Calculated properties

| Formula | Space group | Case | Theory | Remark | Substitution energy [eV] |
|---|---|---|---|---|---|
| Au$_{6}$Zn$_{8}$Sn | No. 148 | Ga on the Zn site ($\mathrm{Ga_{Zn}}$) (6-fold site), 1-in-16 replacement | DFT (r2SCAN) | doubtful: it includes the strain energy of another functional's geometry | 0.08 |